Si₅CGe₄ (I-4m2), under 3 GPa
functional: DFT (PBEsol)
lowest optical phonon frequency at Γ (imaginary shown as negative): 67.43 cm⁻¹

Si₂CGe (Fmm2), -2.4% uniaxial strain parallel to [001]
functional: MACE-MPA-0 (machine-learned potential)
lowest optical phonon frequency at Γ (imaginary shown as negative): 140.3 cm⁻¹

Mo4STe7 (P3m1), -3% uniaxial strain along [0001]
functional: r2SCAN+rVV10
lowest optical phonon frequency at Γ (imaginary shown as negative): 19.30 cm⁻¹

BeCdSnSiP₄ (I-4)
functional: DFT (r2SCAN)
lowest optical phonon frequency at Γ (imaginary shown as negative): 95.39 cm⁻¹
relative permittivity ε_r (electronic contribution, averaged over directions): 9.799
mean long-wavelength refractive index: 3.130